When magnesium aluminum iron sulfide (Mg2Al2FeS6) [C2/m] is calculated with PBEsol+DMFT, the largest lasting moment of a d shell in the paramagnet is 3.788 μB and the largest instantaneous moment of a d shell is 3.822 μB.
When RhBO3 [R-3c] is calculated with PBEsol+DMFT, the largest lasting moment of a d shell in the paramagnet is 0.000 μB and the largest instantaneous moment of a d shell is 1.012 μB.
When Cr2C [I4/mcm] (on the lattice of Cr2B) is calculated with PBEsol+DMFT, the largest lasting moment of a d shell in the paramagnet is 0.217 μB, the largest instantaneous moment of a d shell is 1.918 μB and the mass enhancement of the quasiparticles is 1.271.
We ran PBEsol+DMFT on Mo2NiPt [Pmm2] (at 2 GPa) and found that its largest lasting moment of a d shell in the paramagnet is 0.130 μB, its largest instantaneous moment of a d shell is 1.762 μB and its mass enhancement of the quasiparticles is 1.237.
When GdRhGa [P-62m] is calculated with PBEsol+DMFT, the largest lasting moment of a d shell in the paramagnet is 0.048 μB, the largest instantaneous moment of a d shell is 1.181 μB and the mass enhancement of the quasiparticles is 1.029.
When scandium cobalt iridium boride (Sc2Co3Ir3B4) [P6/mmm] (+1.12% shear deformation between [1-100] and [0001]) is calculated with PBEsol+DMFT, the largest lasting moment of a d shell in the paramagnet is 0.274 μB, the largest instantaneous moment of a d shell is 1.427 μB and the mass enhancement of the quasiparticles is 1.320.
We ran PBEsol+DMFT on chromium telluride (Cr7Te8) [C2/m] and found that its largest lasting moment of a d shell in the paramagnet is 3.743 μB and its largest instantaneous moment of a d shell is 3.917 μB.
We ran PBEsol+DMFT on intermetallic TiCo2PtAl2 [Amm2] and found that its largest lasting moment of a d shell in the paramagnet is 0.439 μB, its largest instantaneous moment of a d shell is 1.583 μB and its mass enhancement of the quasiparticles is 1.651.
When Rb2MoBr5I [I4mm] is calculated with PBEsol+DMFT, the largest lasting moment of a d shell in the paramagnet is 1.921 μB, the largest instantaneous moment of a d shell is 2.361 μB and the mass enhancement of the quasiparticles is 3.318.
When magnesium titanium carbide (MgTi3C) [Pm-3m] is calculated with PBEsol+DMFT, the largest lasting moment of a d shell in the paramagnet is 0.141 μB, the largest instantaneous moment of a d shell is 1.643 μB and the mass enhancement of the quasiparticles is 1.208.
We ran PBEsol+DMFT on hafnium cobalt selenide (Hf6CoSe2) [P-62m] (under uniaxial strain of +0.8% in the [1-100] direction) and found that its largest lasting moment of a d shell in the paramagnet is 0.101 μB, its largest instantaneous moment of a d shell is 1.439 μB and its mass enhancement of the quasiparticles is 1.044.
We ran PBEsol+DMFT on TiTaMoIr [F-43m] and found that its largest lasting moment of a d shell in the paramagnet is 0.064 μB, its largest instantaneous moment of a d shell is 1.667 μB and its mass enhancement of the quasiparticles is 1.058.
We ran PBEsol+DMFT on Co10CuNi [Cm] and found that its largest lasting moment of a d shell in the paramagnet is 0.843 μB, its largest instantaneous moment of a d shell is 1.613 μB and its mass enhancement of the quasiparticles is 2.174.
When CrGe2 [P6222] (on the lattice of CrSi2) is calculated with PBEsol+DMFT, the largest lasting moment of a d shell in the paramagnet is 0.000 μB and the largest instantaneous moment of a d shell is 1.835 μB.
When intermetallic TiWAl10 [P312] is calculated with PBEsol+DMFT, the largest lasting moment of a d shell in the paramagnet is 0.412 μB, the largest instantaneous moment of a d shell is 1.695 μB and the mass enhancement of the quasiparticles is 1.181.
When intermetallic Mn2VGa3 [P4/mmm] is calculated with PBEsol+DMFT, the largest lasting moment of a d shell in the paramagnet is 2.922 μB and the largest instantaneous moment of a d shell is 3.226 μB.
We ran PBEsol+DMFT on intermetallic TiNiAl2 [P4/mmm] and found that its largest lasting moment of a d shell in the paramagnet is 0.256 μB, its largest instantaneous moment of a d shell is 1.656 μB and its mass enhancement of the quasiparticles is 1.251.
We ran PBEsol+DMFT on ordered Zr0.5Ti0.5PdSi [P-4m2] (P-4m2 atomic arrangement with 67% mixed pairs) and found that its largest lasting moment of a d shell in the paramagnet is 0.282 μB, its largest instantaneous moment of a d shell is 1.656 μB and its mass enhancement of the quasiparticles is 1.143.
When intermetallic NbMoGa6 [P4/mmm] (in the unit cell of NbMoAl6) is calculated with PBEsol+DMFT, the largest lasting moment of a d shell in the paramagnet is 0.564 μB, the largest instantaneous moment of a d shell is 1.808 μB and the mass enhancement of the quasiparticles is 1.673.
When NaRuO3 [P21/m] is calculated with PBEsol+DMFT, the largest lasting moment of a d shell in the paramagnet is 0.728 μB, the largest instantaneous moment of a d shell is 1.727 μB and the mass enhancement of the quasiparticles is 1.742.
We ran PBEsol+DMFT on intermetallic CoAuCuBi3 [P-3m1] (-0.8% biaxial strain parallel to (11-20)) and found that its largest lasting moment of a d shell in the paramagnet is 0.351 μB, its largest instantaneous moment of a d shell is 1.420 μB and its mass enhancement of the quasiparticles is 1.370.
When Co4Pd3Ni3 [P3m1] is calculated with PBEsol+DMFT, the largest lasting moment of a d shell in the paramagnet is 1.508 μB, the largest instantaneous moment of a d shell is 1.858 μB and the mass enhancement of the quasiparticles is 3.163.
We ran PBEsol+DMFT on Co2B3 [P63/mmc] and found that its largest lasting moment of a d shell in the paramagnet is 0.088 μB, its largest instantaneous moment of a d shell is 1.420 μB and its mass enhancement of the quasiparticles is 1.214.
We ran PBEsol+DMFT on intermetallic TiCu2Ga5 [I4/mmm] and found that its largest lasting moment of a d shell in the paramagnet is 0.100 μB, its largest instantaneous moment of a d shell is 1.655 μB and its mass enhancement of the quasiparticles is 1.079.